Task: estimate the r2SCAN+U fit to orders, mean field result for Cr$_{3}$MoO$_{8}$ in #3 (transition: Curie).
Answer: mean-field Curie temperature by the fit to orders 464 K